Q: What does HSE06 on r2SCAN geometries give for a Zn atom (neighbours O at 1.85, 1.86 and 2.04 Å; nearest metal Ga at 2.94 Å; 2.52 Å from the defect) at an O vacancy (charge +2; the missing O was bonded to 2 In, 1 Ga and 1 Zn; nearest metals Zn at 2.5 Å, In at 2.5 Å, Ga at 2.7 Å, In at 2.8 Å and Zn at 3.1 Å) in amorphous InGaZnO₄ (remark: such values missed their lab check; a learned potential made the glass)?
A: The nuclear quadrupole coupling constant C_Q of ⁶⁷Zn is 49.6 MHz and the quadrupolar asymmetry is 0.88.